Calculated properties

w-aluminium nitride, carbon-on-nitrogen substitution next to a carbon-on-nitrogen substitution (CN–CN), charge -1, spin 1/2, about Cs symmetry, nucleus: C with 4 Al at 1.91 to 1.96 Å, part of the defect, 2.99 Å from the atom with the most spin by DD-PBE0 on HSE06 geometries -> isotropic HFCC for ¹³C 43.6 MHz, ¹³C anisotropic hyperfine parameter b (A∥ = a + 2b) 34.1 MHz, N↑ − N↓ in the atom's Voronoi cell 0.360 electrons
gas-phase dissociative electron attachment e⁻ + MoCl3(NMe2) → MoCl3 + NMe2⁻ by CCSD(T)//ωB97X-D3(BJ) (remark: not checked against measurements) -> E_th (thermochemical, 0 K) 2.47 eV
rocksalt columbium carbide by RPBE + Boltzmann transport (remark: the same calculation in r2SCAN missed its lab check) -> phonon-limited electrical resistivity at 295 K 22.5 μΩ-cm, phonon-limited electrical resistivity at 373 K 29.6 μΩ-cm
clean monoclinic WO3(001) surface, ligand transfer O* + SO2Cl2 → O-SO2Cl* + Cl*, which hands Cl to a top W atom (originally bonded to 5 O), 1.08 nm² supercell by HSE06-D3(BJ)//r2SCAN+rVV10 (remark: not checked against measurements) -> reaction barrier with respect to the adsorbed reactant 2.39 eV, saddle-point energy relative to the separated reactants 1.54 eV, transition-state energy relative to the final state, E_TS − E_FS 2.36 eV, overall activation energy, taken as the largest climb from any state to a later one 2.39 eV
Si-terminated MnP-type RhSi(011) with H substituted for one Rh atom 0.5 Å below the surface, b < a < c, H sits off-centre in its vacancy, formation of the vacancy included by RPBE on rescaled rev-vdW-DF2 geometries (remark: the same calculation in rev-vdW-DF2 missed its lab check on pure metals; metastable, as the impurity lies lower away from the site) -> E_subst(H_Rh) relative to ½ H2(g) and Rh(s) 2.14 eV, segregation energy relative to the equivalent site 3.3 Å below the surface (negative if this site is favored) -0.70 eV
β-Si3N4(0001) with NH2 and NH coverages of 6.0 and 6.0 nm⁻², band of the Si-N stretch of NH2 bonded to Si (mixed with the motion of the slab's own bonds; rock of NH2 bonded to Si; 7 modes per cell) at the reacting site after the step N-MoF5* + NH3 → N-MoF4(NH2)* + HF (earlier: MoF6 binds at N-H and loses F as HF; one surface proton had also moved), 1.5 nm² surface cell by r2SCAN+rVV10 (remark: not checked against measurements; the product may have lower forms) -> absolute IR intensity A per cell (E-field perpendicular to the surface) 69 km/mol
a-InGaZnO (In:Ga:Zn = 10:1:1), O atom (bonded to 3 In and 1 Zn; 2.67 Å from the defect) at an O vacancy (charge 0; the missing O was bonded to 2 In, 1 Ga and 1 Zn; nearest metals In at 1.4 Å, Ga at 1.7 Å, In at 2.5 Å, Zn at 2.6 Å and In at 3.5 Å) by HSE06 on r2SCAN geometries (remark: such values missed their lab check; a learned potential made the glass) -> ¹⁷O quadrupolar coupling constant C_Q -2.53 MHz
C-type yttrium sesquioxide, hydrogen interstitial next to the hydrogen interstitial (H_i–H_i), charge -1, spin 1/2, about C3 symmetry, nucleus: O with 4 Y at 2.25 to 2.31 Å and 1 H at 2.53 Å, 2.53 Å from the atom with the most spin, mean of 3 alike by PBEsol on HSE06 geometries (remark: this charge is never the stable one) -> isotropic ¹⁷O hyperfine constant A_iso -9.35 MHz, anisotropic part b of the ¹⁷O hyperfine interaction (A∥ = a_iso + 2b) -8.12 MHz, ¹⁷O quadrupole coupling constant -0.93 MHz, N↑ − N↓ in the atom's Voronoi cell 0.050 electrons
free-standing β-Ga2O3 (100) slab (C2/m phase) with 6 cation layers, indexed on a 12.2 × 3.0 × 5.8 Å cell, 2×1 cell, bare, doped with 2 N for O and 1 O vacancy per 35 Å² cell, dopants in the second cation layer by one-shot HSE06 on r2SCAN+rVV10 orbitals and geometries (remark: not checked against measurements) -> nitrogen incorporation energy with uptake of NH3 and release of H2O 2.368 eV per N
amorphous InZnO_x (In/Zn = 1/2), In atom (with a share of the trapped electrons; neighbours O at 2.16, 2.17, 2.22 and 2.34 Å; nearest metal Zn at 2.80 Å; 1.85 Å from the defect) at an O vacancy holding one H (charge -1; as H on metal; the missing O was bonded to 2 In and 2 Zn; nearest metals In at 1.9 Å, Zn at 2.1 Å, Zn at 2.1 Å, In at 2.2 Å and Zn at 3.5 Å) by LAK on r2SCAN geometries (remark: such values missed their lab check, which had only other elements; a learned potential made the glass; it may ionize in a larger cell; metals trap two of the electrons, and in HSE06 such forms are almost never as stable as charge +1) -> ¹¹⁵In NMR quadrupolar coupling parameter C_Q 186 MHz, η (EFG) 0.71
wurtzite-structured AlN(0001) thin film with ruthenium (0001) top and bottom electrodes shorted together, 8 cation planes thick, hcp Ru strained to fit the film, abrupt single-domain model, with 1 N added for each outermost cation at its top interface, polarized toward the top interface, planes counted from the interface that the polarization points away from by r2SCAN+rVV10 (remark: not checked against measurements) -> avg. cation Bader charge, cation plane no. 1 2.39 e, avg. cation Bader charge, cation plane no. 2 2.40 e, avg. cation Bader charge, cation plane no. 3 2.40 e, avg. cation Bader charge, cation plane no. 4 2.40 e, avg. cation Bader charge, cation plane no. 5 2.40 e, avg. cation Bader charge, cation plane no. 6 2.40 e
aqueous hydrolysis of the Si-O bond of the silicon cluster model SiH2(SiH3)-OH, extra explicit H2O: 3, medium: pure water, mechanism: associative by LC-ωPBE-D3(BJ)/SMD//B3LYP-D4 (remark: this method missed its lab check; the change with temperature is unreliable) -> log10 of the Eyring rate constant per bond (s⁻¹) in pure water at 80 °C -2.3, log10 of the Eyring rate constant per bond (s⁻¹) in pure water at 160 °C -1.0
the aqueous cleavage of the Ga-P bond of Ga(OH)2(H2O)-PH2 (a cluster model of GaP) by HF, 3 further explicit waters, etchant at 1 mol/L, an alternative to the lowest path found, a path on which the metal first binds the new group by LC-ωPBE-D3(BJ)/SMD//B3LYP-D4 (remark: this method missed its lab check; the metal has fewer neighbors than in many solids, so may react far more easily than its film; the metal may hold too few waters; ωB97M-V's barriers on metals are below measured ones) -> overall free-energy barrier ΔG‡ (25 °C, largest climb from the reactants or any earlier minimum) 62.8 kJ mol⁻¹
5-coordinated surface site of GaF3 (01-12), ligand transfer F* + SiCl4 → Cl* + SiFCl3, which hands Cl to a top Ga atom (originally bonded to 5 F; already with 1 Cl in place of as many F), 2.01 nm² supercell by ωB97M-V//r2SCAN+rVV10 (remark: not checked against measurements; other bonds change too; the ligand ends on another atom) -> ΔE_rxn (separated reactants → separated products) -0.96 eV, desorption energy of the volatile product 0.33 eV
CH3CHCHC adsorbed on the (110) facet of tetragonal-phase MoSi2 terminated by molybdenum and silicon by rev-vdW-DF2 -> d_min(C–Si), adsorbate C to surface Si 1.88 Å, d_min(C–Mo), adsorbate C to surface Mo 2.30 Å, longest C–C bond in the adsorbed species 1.50 Å, intramolecular C–H bond length of the adsorbed species 1.10 Å
single Sn atom adsorbed on monolayer 1T-PtS2 by transition-state theory on r2SCAN+rVV10 (remark: this method missed its lab check on barriers; may depend on the cell and k-mesh; only a scale, as the barrier is under 3 kT) -> k_hop per path along the easiest direction (T = 250 °C) 2.8e+11 s⁻¹, k_hop per path along the easiest direction (T = 400 °C) 4.8e+11 s⁻¹
clean InN(0001)-2×2 with In adatoms, reaction PH3(g) → PH2* + H* (dissociative adsorption; PH2 goes to the In rest atom and H to the In adatom) at an adatom and the nearest rest atom (bare In and bare In), 1.30 nm² cell by r2SCAN+rVV10 (remark: its electronic state is in doubt) -> d(P–In) at the TS (bond formed) 2.57 Å, d(H–In) at the TS (bond formed) 2.33 Å, R(P-H) in the transition-state geometry, bond broken 1.75 Å, lower bound on the imaginary mode frequency at the first-order saddle point 880 cm^-1
reaction of Ir(EtCp)(CO)2 with OH in the gas phase to form Ir(cyclo[C(CH2CH2)CHCHCHCH])(CO)2 + H2O by PBE0-D3(BJ)//ωB97X-D3(BJ) (remark: the same calculation in ωB97M-V missed its lab check on transition metals' reaction enthalpies) -> Δ_rH(298 K) -68.6 kJ mol⁻¹
Br-doped 2H-MoTe2 (P63/mmc) with 1% of Te sites substituted (2.6×10²⁰ cm⁻³), bulk layered, fixed cell of the undoped crystal (r2SCAN+rVV10), periodic neutral dopants, mirror-only m site, SOC excluded by LAK on r2SCAN+rVV10 geometries (remark: not checked against measurements; another form is close in energy, and other methods may prefer it; one dopant per cell can't show mixed charge states) -> number of itinerant carriers in the host bands per dopant 0.00
ordered Hf0.5Zr0.5O2 in Pc, No. 7, lanthanum-on-hafnium substitution next to an yttrium-on-hafnium substitution (LaHf–YHf), polar orthorhombic phase, Hf and Zr in alternate (001) planes, charge -1, spin 1/2, about C1 symmetry, nucleus: La with 8 O at 2.29 to 2.98 Å, part of the defect, 2.29 Å from the atom with the most spin by DFT-HSE06 (remark: this charge is never the stable one) -> N↑ − N↓ in the atom's Voronoi cell 0.034 electrons, PAW-sphere s spin population of the atom 0.004 electrons, site-projected net spin of p character (PAW sphere) 0.020 electrons, d contribution to the site's PAW-sphere spin magnetisation 0.007 electrons, f-orbital spin population in the atom's PAW sphere 0.005 electrons
bare Ag(111) surface, ordered monolayer of the thiol C12H23F3S (R-SH → RS* + ½ H2, R = 12,12,12-trifluorododecyl), 2-molecule cell, 3.97 molecules/nm² by optB88-vdW on rev-vdW-DF2 geometries (remark: not checked against measurements; without the metal adatoms that real thiolates bind) -> SAM formation energy per molecule vs the unfunctionalized surface and gas-phase precursor (negative if exothermic) -2.12 eV
amorphous In-Zn oxide (In:Zn = 5:1), In atom (bonded to 6 O; 3.63 Å from the defect) at an O vacancy (charge +2; the missing O was bonded to 2 In and 1 Zn; nearest metals Zn at 2.1 Å, In at 2.5 Å, In at 2.5 Å, Zn at 2.6 Å and In at 3.4 Å) by HSE06 on r2SCAN geometries (remark: such values missed their lab check, which had only other elements; a learned potential made the glass; the sign means little, as η is near 1) -> ¹¹⁵In NMR quadrupolar coupling parameter C_Q -139 MHz
Ni2Al3 in P-3m1, No. 164, bound N–vacancy pair, with the vacancy on the Al site,, lowest in energy of the symmetry-distinct Al sites by RPBE on rescaled r2SCAN geometries (remark: not checked against measurements; the lowest interstitial has a host atom off its site, which may take a high barrier to reach; in the undisturbed crystal it would dissolve less, bind to vacancies more strongly and perhaps move faster; includes the vacancy's move to another kind of site) -> log10 of the vacancy concentration per host atom required to trap 50% of the N at 100 °C -10.5, log10 of the vacancy concentration per host atom required to trap 50% of the N at 400 °C -5.7, log10 of the vacancy concentration per host atom required to trap 50% of the N at 800 °C -3.4
a-GeSe2, one CO2 molecule, lowest-energy site in one cell, centered 3.47 Å from the nearest atom of the pristine glass, shortest contact O–Se 3.31 Å by PBE0-D3(BJ) on r2SCAN+rVV10 geometries (remark: not checked against measurements; a learned potential made the glass) -> E_sol (vs. free gas, < 0 if bound) -0.46 eV